Computed values

HSE06 hybrid DFT gives the neutral point defect V$_\text{Co}$ (site 1 of 2) in Co$_{3}$RuSi$_{8}$ [Fmmm] (24-atom cell) a near-Fermi-level density of states (DOS, window half-width ≈ 0.4 eV) of 0.283 states/eV per atom.
HSE06 hybrid DFT gives the neutral point defect V$_\text{Co}$ in CoHf$_{3}$ [Cmcm] (24-atom cell) a near-Fermi-level density of states (DOS, window half-width ≈ 0.4 eV) of 0.883 states/eV per atom.
HSE06 hybrid DFT gives the neutral point defect V$_\text{Sc}$ (next to 3 C) in CGa$_{2}$NSc$_{4}$ [P$\bar{3}$m1] (32-atom cell) a near-Fermi-level density of states (DOS, window half-width ≈ 0.4 eV) of 0.405 states/eV per atom.
GGA-PBEsol predicts that B substituting for C (next to 3 Ti and 3 W) in Zr2WTi2C5 [R3m] (1 in 20) has a near-Fermi-level density of states (DOS, window half-width ≈ 0.4 eV) of 0.252 states/eV per atom.
DFT-LDA predicts that the neutral point defect V$_\text{C}$ in CSi$_{11}$ [P$\bar{4}$m2] (48-atom cell) has a near-Fermi-level density of states (DOS, window half-width ≈ 0.4 eV) of 0.091 states/eV per atom.
MS-PBEl predicts that N$_{2}$Ti$_{5}$ [P$\bar{1}$] has a near-Fermi-level density of states (DOS, window half-width ≈ 0.4 eV) of 0.653 states/eV per atom.
DFT-LDA predicts that Ti-site vanadium in anti-rutile dititanium nitride (25% V) (remark: doubtful: the average over energy may be far from the value at the Fermi level itself, and can even change the other way) has a near-Fermi-level density of states (DOS, window half-width ≈ 0.4 eV) of 0.597 states/eV per atom.
r2SCAN meta-GGA gives the point defect Bi$_\text{S}$ (next to 2 Cu and 2 Ge) in copper germanium sulfide [Imm2] (1 in 15) a near-Fermi-level density of states (DOS, window half-width ≈ 0.4 eV) of 0.189 states/eV per atom.
HSE12s predicts that the point defect Ni$_\text{Mn}$ in manganese aluminum [Pm$\bar{3}$m] (1 in 16) has a near-Fermi-level density of states (DOS, window half-width ≈ 0.4 eV) of 0.287 states/eV per atom, a spin polarisation in the vicinity of the Fermi level of -38.53 %, a net spin magnetisation per cell of 57.04 μB and a highest spin magnetic moment among all atomic sites of 4.198 μB.
HSE06 hybrid DFT gives InIr$_{2}$O$_{7}$Y [Imma] a near-Fermi-level density of states (DOS, window half-width ≈ 0.4 eV) of 0.142 states/eV per atom and a ΔE$_{mix}$ vs. Fd$\bar{3}$m Y$_{2}$Ir$_{2}$O$_{7}$ and Fd$\bar{3}$m In$_{2}$Ir$_{2}$O$_{7}$ of -29.98 meV atom⁻¹.
rSCAN predicts that the point defect Cd$_\text{Ti}$ in L12 titanium trialuminide (25% Cd) has a near-Fermi-level density of states (DOS, window half-width ≈ 0.4 eV) of 0.440 states/eV per atom.
SCAN gives the point defect W$_\text{Sc}$ in GaPtSc [P$\bar{6}$2m] (16.7% W) a near-Fermi-level density of states (DOS, window half-width ≈ 0.4 eV) of 0.455 states/eV per atom.
GGA-PBEsol predicts that CSn$_{3}$Zr$_{5}$ [P6$_{3}$/mcm] has a near-Fermi-level density of states (DOS, window half-width ≈ 0.4 eV) of 0.551 states/eV per atom.
optB88-vdW predicts that the point defect Sc$_\text{Mo}$ in ordered W$_{0.5}$Mo$_{0.5}$STe [P2$_{1}$/m] (1 in 4) has a near-Fermi-level density of states (DOS, window half-width ≈ 0.4 eV) of 0.388 states/eV per atom.
HSE06 hybrid DFT gives Pt substituting for Ni in Heusler LiNi2Ge [Fm-3m] (1 in 16) a near-Fermi-level density of states (DOS, window half-width ≈ 0.4 eV) of 0.442 states/eV per atom.
DFT-LDA predicts that a neutral Sr vacancy in SrY2Al9 [R-3m] (48-atom cell) has a near-Fermi-level density of states (DOS, window half-width ≈ 0.4 eV) of 0.447 states/eV per atom.
OFR2 predicts that the neutral point defect Ar$_\text{i}$ in OSc$_{3}$Zn [Pm$\bar{3}$m] (40-atom cell) has a near-Fermi-level density of states (DOS, window half-width ≈ 0.4 eV) of 0.525 states/eV per atom.
SCAN+rVV10 gives ZrIr3Ge4 [Pm] a near-Fermi-level density of states (DOS, window half-width ≈ 0.4 eV) of 0.446 states/eV per atom.
BEEF-vdW predicts that the point defect Sb$_\text{Ge}$ in dinickel germanide [P6$_{3}$/mmc] (1 in 12) has a near-Fermi-level density of states (DOS, window half-width ≈ 0.4 eV) of 0.617 states/eV per atom.
rMS-RPBEl predicts that AgAuPd$_{2}$Sb$_{8}$ [I4/mmm] has a near-Fermi-level density of states (DOS, window half-width ≈ 0.4 eV) of 0.400 states/eV per atom.
HSE06 hybrid DFT gives a neutral Ir vacancy in HfIr3B4 [P-3] (48-atom cell) a near-Fermi-level density of states (DOS, window half-width ≈ 0.4 eV) of 0.168 states/eV per atom.
DFT-LDA predicts that Ni2AgIn [P-6m2] has a near-Fermi-level density of states (DOS, window half-width ≈ 0.4 eV) of 0.985 states/eV per atom.
OFR2 gives Mo4Ge3Si5 [P4mm] a near-Fermi-level density of states (DOS, window half-width ≈ 0.4 eV) of 0.155 states/eV per atom.
r2SCAN+SOC gives ordered TiTa$_{0.5}$Nb$_{0.5}$C$_{2}$ [P4mm] a near-Fermi-level density of states (DOS, window half-width ≈ 0.4 eV) of 0.264 states/eV per atom.